crystal, space group, case, method, remark, "transition-state solution energy of Rh, highest saddle, vs. elemental bulk Rh [eV]"
tantalum, P4₂/mnm, interstitial rhodium diffusion, optB86b-vdW on r2SCAN geometries, not checked against measurements, 2.97